WPd3Cu2 in P4/mmm, (110) surface plane, 3.9 Å thin film
functional: MACE-MPA-0 (machine-learned potential)
surface energy σ: 1.66 J/m2

FeCo4Ni7 in P-1, (001) surface plane, 6.0 Å thin film
functional: BEEF-vdW
remark: doubtful: it includes the strain energy of another functional's geometry
surface energy σ: 2.06 J/m2

AuO in P21/c
functional: HSE
calculated band-gap energy: 0.95 eV

xenotime-type scandium arsenate, neutral hydrogen at an interstitial site, 36-atom supercell
functional: GGA-PBEsol
total spin magnetic moment of the cell: 1 Bohr magnetons
max. atomic spin moment m_s: 0.228 Bohr magnetons

Y4GaAsS2 in P2/m, phosphorus-for-sulfur substitution (site 2 of 2), 1 out of 8
functional: r²SCAN
density of states within about 0.4 eV of the Fermi energy: 0.314 states/eV per atom

SrHN in I4mm
functional: HSE
ΔE_f: -0.67 eV atom⁻¹

Rh4CoNi5 in C2/m, (100) surface plane, 12.8 Å thin film
functional: r²SCAN
mean nearest-neighbor separation: 2.489 Å
vertical distance between the film's topmost and bottommost nuclei: 11.43 Å
minimum atomic pair distance r_min: 2.387 Å

FeNi5 in Pmmm, (110) surface plane, 6.0 Å thin film
functional: PET-OMat-S (machine-learned potential)
surface energy σ: 2.06 J/m2

ScNbCo2Sb2 in Pmn21, (010) surface, 8.4 Å film
functional: GGA-PBEsol
EA: 4.27 eV

chalcopyrite cadmium silicon arsenide in I-42d, silver-for-silicon substitution, 1 out of 8
functional: optB88-vdW
remark: doubtful: it includes the strain energy of another functional's geometry
substitution energy: 2.21 eV

rhombohedral double perovskite Ba2BiTaO6, carbon-for-oxygen substitution, 1 out of 18
functional: r²SCAN
substitution energy: 7.80 eV

HfSb2 (hafnium diantimonide) in P4/nmm, neutral missing antimony atom (5-fold site), 24-atom supercell
functional: optB88-vdW
density of states within about 0.4 eV of the Fermi energy: 0.408 states/eV per atom